Computed values

DFT (r2SCAN) gives yttrium cobalt boride (YCo$_4$B) (P6/mmm) a resistivity–mean free path product along the worst axis of 17.3 ×10⁻¹⁶ Ω m² and a spin polarization P of the electric current of 44 %.

DFT (r2SCAN) gives YCu2Al5 (Immm) a mean atoms-in-molecules (AIM) basin volume for Y of 16.7 Å³, a mean atoms-in-molecules (AIM) basin volume for Cu of 26.9 Å³ and a mean atoms-in-molecules (AIM) basin volume for Al of 12.6 Å³.

r2SCAN+U+rVV10 predicts that copper manganese oxide (CuMn$_5$O$_{12}$) (C2/m) has an E$_f$ of -1.48 eV per atom.

DFT (r2SCAN) gives intermetallic Ta$_8$W$_2$Mo (C2/m) a lightness (L*) of 77, a CIELAB red-green coordinate a* of 0.00, a b* of 2 and a metric chroma C*$_{ab}$ of 2.

r2SCAN+rVV10 predicts that cesium silver tin sulfide (Cs$_2$Ag$_2$SnS$_4$) (P4$_2$/mcm) has a calculated spin-orbit-corrected direct band-gap energy of 1.82 eV.

r2SCAN+U gives bismuth gallium chromium oxide (Bi$_2$Ga$_2$Cr$_2$O$_9$) (Pbam) a Bi 6s orbital occupancy per atom of 1.7, a centre of gravity of the occupied Bi 6s states with respect to the top of the valence band of -9.07 eV, a Bi 6p orbital occupancy per atom of 1.4, a centre of gravity of the occupied Bi 6p states with respect to the top of the valence band of -4.30 eV, a Ga 4s orbital occupancy per atom of 0.5 and a centre of gravity of the occupied Ga 4s states with respect to the top of the valence band of -6.71 eV.

DFT (r2SCAN) predicts that barium iridium oxide (Ba$_2$IrO$_4$) (P4/mmm) has a shear modulus of 33.4 GPa, an E of 85.2 GPa, a Poisson's ratio ν of 0.27, a density ρ of 6.57 g/cm3, a bulk modulus of 62.9 GPa and a universal anisotropy factor A$_U$ of 0.55.

DFT (r2SCAN) gives intermetallic CaLaCu$_4$ (Immm) a La 5d orbital occupancy per atom of 2.6, an E$_F$-referenced center of mass of the occupied La 5d partial DOS of -2.37 eV, a La 4f orbital occupancy per atom of 0.2, an E$_F$-referenced center of mass of the occupied La 4f partial DOS of -2.03 eV, a Cu 3d orbital occupancy per atom of 9.8 and an E$_F$-referenced center of mass of the occupied Cu 3d partial DOS of -3.14 eV.